DFT results

Compound & Symmetry & Case & measured & Theory & Remark & Result \\
\hline
Sn on Mo's site in free-standing monolayer 2H-MoS2 & - & - & - & dielectric-dependent range-separated hybrid r2SCAN & such values missed their lab check & E(-1/-2) - E$_{VBM}$ 2.39 eV; E$_{CBM}$ - E(-1/-2) 0.37 eV; defect level ε(-1/-2) with respect to the vacuum level -4.27 eV \\
bare (111)-oriented iridium surface & - & C atom (bonded to 3 H and Al) of intact adsorbed AlMe2(OiPr), adsorbed at a surface density of 0.98 × 10¹⁴ per cm² & - & PBEsol ΔSCF on r2SCAN+rVV10 geometries & its lab check passed, but had no case like this; partly dissociated, with a bond stretched by over 18% & C 1s binding energy (referenced to the Fermi level, calibrated to one measured line) 283.18 eV \\
bare W(110) & - & inhibitor layer of diethyl sulfide (bound by Et2S → C2H5S* + C2H5*), 1.48 nm² cell, 0.7 molecules per nm² & - & r2SCAN+rVV10 & - & electron work function 3.92 eV \\
Ti5Si3 & P63/mcm & - & a = 7.461, c = 5.151 Å (D8_8) & r2SCAN & - & lattice parameter a 7.444 Å; lattice parameter c 5.113 Å \\
single K atom on free-standing graphene with a C monovacancy whose 3 edge atoms are substituted by N & - & at the relaxed adatom position & - & r2SCAN+rVV10 & this method missed its lab check & perpendicular distance from the mid-plane of the sheet 2.18 Å \\
dissociation of H from adsorbed AlH$_2$(N(CH$_3$)$_2$), leaving AlH(N(CH$_3$)$_2$)* with H* also adsorbed, on the Al/Ir-terminated (110) facet of IrAl & - & - & - & harmonic transition-state theory on optB88-vdW//rev-vdW-DF2 & the same calculation in rev-vdW-DF2 missed its lab check on barriers & log10 of the probability of reaction per surface impingement from the gas at 300 °C 0.0 \\
single gas-phase pair of neutral Zn and Y atoms & - & head-on impact, CM-frame energies, lowest electronic state obtained & - & scalar-relativistic r2SCAN & not checked against measurements & minimum internuclear distance at a collision energy of 1 eV 2.185 Å; minimum internuclear distance at a collision energy of 3 eV 1.956 Å; minimum internuclear distance at a collision energy of 10 eV 1.643 Å; minimum internuclear distance at a collision energy of 30 eV 1.352 Å; minimum internuclear distance at a collision energy of 100 eV 1.057 Å; minimum internuclear distance at a collision energy of 300 eV 0.818 Å \\
F_O in amorphous In-Ga-Zn-O (In:Ga:Zn = 2:1:2) & - & O site, original bond lengths 2.01 Å (Zn) and 2.08, 2.19, 2.24 Å (In), Fermi energy at the CBM, relative to ½F$_2$ and ½O$_2$ & - & DD-PBE0 & a learned potential made the glass; not checked against measurements; one site in one model; the ion has left its site, so it's more like an interstitial near a neutral vacancy & E^f (q = -1) 0.13 eV \\